Simulation summary

Compound	Space group	System	Method	Remark	Result
zinc-blende AlAs	F-43m	As on Al's site, in the growth that favours it most	r2SCAN with HSE06 band edges	-	defect formation energy ΔHD,q (q = +2, EF = EV) -0.20 eV; defect formation energy ΔHD,q (q = +1, EF = EV) 0.35 eV; defect formation energy ΔHD,q (q = 0, EF = EV) 1.43 eV; defect formation energy ΔHD,q (q = -1, EF = EV) 3.68 eV; defect formation energy ΔHD,q (q = -2, EF = EV) 6.00 eV
monoclinic Ba2WO3F4	Cc, No. 9	Ba-site vacancy, Wyckoff site 4a, x = 0, y = 0.12, z = 0	r2SCAN with HSE06 band edges	-	charge-state transition level (-/2-) referenced to the VBM 1.85 eV; charge-state transition level (-/2-) under the CBM 3.45 eV
L12 Ni3Pd	Pm-3m, No. 221	(100) slab, outermost layer NiPd, subsurface 2 Ni and, on the other side, outermost layer 2 Ni, subsurface NiPd	r2SCAN	-	average surface energy of the two slab faces 2.21 J/m^2; half the trace of the mean surface stress tensor (tensile positive) 2.1 N/m
monoclinic CuAuSeS3	P21/m, No. 11	(10-1) slab, outermost layer Se, subsurface 2 S, from the bulk band edges	r2SCAN	-	ionization potential (IP) 5.58 eV
InSe2	C2/m	(001) surface, ending in Se over In, from the bulk band edges	r2SCAN+rVV10	-	ionization potential (IP) 5.85 eV
orthorhombic Na2CuH3	Cmce, No. 64	interstitial Li atom, in equilibrium with the host's decomposition products	r2SCAN with HSE06 band edges	further charges may be stable	defect formation energy ΔHD,q (q = +1, EF = EV) -0.57 eV
baddeleyite-type hafnia	-	Ta–Sn defect pair (Ta_{Hf}–Sn_{Hf})	HSE06	some electrons of Sn_Hf–Ta_Hf(-3) may be the host's own	Eb (> 0 is attractive) for EF at the CBM -0.21 eV
monoclinic CuBeGaSe3	Cm, No. 8	Be-site Al, at the chemical potential limit most favorable to the defect	r2SCAN with HSE06 band edges	further charges may be stable	midgap formation energy 0.67 eV
TiSn3O8	Immm	interstitial Ti	r2SCAN with HSE06 band edges	further charges may be stable	unpaired-electron count n_unp at a net charge of +4 0.00; unpaired-electron count n_unp at a net charge of +3 1; unpaired-electron count n_unp at a net charge of +2 0.00
tetragonal MgZnSn2As4	I-4, No. 82	Sn-site Fe, crystallographic site 2b, atomic coordinates (0, 0, 0.5)	r2SCAN+rVV10 with HSE06 band edges	-	unpaired-electron count n_unp at a net charge of 0 4; unpaired-electron count n_unp at a net charge of -1 5
hexagonal Li2Ba2SbAs	P-6m2, No. 187	Sb-site C	r2SCAN+rVV10 with HSE06 band edges	-	no-phonon line energy for hole trapping by the defect in charge state -1 0.68 eV; lattice relaxation energy for hole capture by the -1 charge state 0.39 eV; mean phonon energy ħω for hole capture at q = -1 25 meV; S (Huang–Rhys, lower bound) for h⁺ capture at q = -1 15.6; classical nonradiative hole-trapping barrier (defect charge -1 before capture) 0.05 eV
orthorhombic BaCaMnTe3	Cmcm, No. 63	(130) slab, outermost layer Mn, subsurface Ba, from the bulk band edges	HSE06	-	ionization potential (IP) 4.68 eV
rhombohedral TiSb3S8	R-3m, No. 166	-	r2SCAN+rVV10	-	heat of formation -0.53 eV atom⁻¹
cubic InAl3As4	P-43m, No. 215	As on the In site	r2SCAN with HSE06 band edges	-	charge-state transition level (2+/+) referenced to the VBM 0.58 eV; charge-state transition level (2+/+) under the CBM 1.60 eV; charge-state transition level (+/0) referenced to the VBM 1.04 eV; charge-state transition level (+/0) under the CBM 1.13 eV; charge-state transition level (0/-) referenced to the VBM 2.14 eV; charge-state transition level (0/-) under the CBM 0.04 eV
cubic Ti7MoN8	Fm-3m, No. 225	(110) slab, outermost layer Ti4N4, subsurface Ti3MoN4	r2SCAN	-	vacuum work function 3.17 eV
tetragonal MgGa2SnAs4	I-42m, No. 121	-	r2SCAN+rVV10 with HSE06 band edges	-	p-type pinning energy E_pin(p) − E_VBM 0.54 eV; EC − EF at the n-type dopability limit 0.16 eV
tetragonal InGaN2	I-42d, No. 122	Ga-site Si	r2SCAN with HSE06 band edges	Its formation energy is below zero at every Fermi level, so either the crystal takes up this defect in bulk, or a competing phase that would limit it isn't listed	charge-state transition level (+/0) referenced to the VBM 1.49 eV; charge-state transition level (+/0) under the CBM 0.01 eV
tetragonal spinel MnV2O4	I41/a, No. 88	(101) slab, outermost layer half a layer of V, subsurface Mn	r2SCAN+U	-	depth of empty surface states below the conduction band minimum 0.34 eV; half the trace of the surface stress tensor (tensile positive) 0.1 N/m
orthorhombic CaAgSb	Pnma, No. 62	(100) slab, outermost layer Ca, subsurface Ag	r2SCAN	The ionisation energy lies outside the usual range, so it may be wrong	half the trace of the surface stress tensor (tensile positive) -0.2 N/m
orthorhombic CoNiSi	Pnma, No. 62	neutral Si-site vacancy, at the Si-rich extreme	r2SCAN	-	E_form 2.58 eV
tetragonal Mg7Zr	I4/mmm, No. 139	(101) slab, outermost layer Mg, subsurface Mg, Mg, Mg and Zr	r2SCAN	-	vacuum work function 3.54 eV
triclinic ZnV3O8	P1, No. 1	-	r2SCAN	-	heat of formation -2.36 eV atom⁻¹
chalcopyrite silver gallium telluride	-	Ag-site Pm, at the chemical potential limit most favorable to the defect	r2SCAN+rVV10 with HSE06 band edges	further charges may be stable	midgap formation energy 2.43 eV
tetragonal K2SrP4O12	I-4, No. 82	O-site vacancy, Wyckoff position 8g (0.19, 0.75, 0.34)	HSE06	further charges may be stable	charge-state transition level (2+/0) referenced to the VBM 2.60 eV; charge-state transition level (2+/0) under the CBM 5.04 eV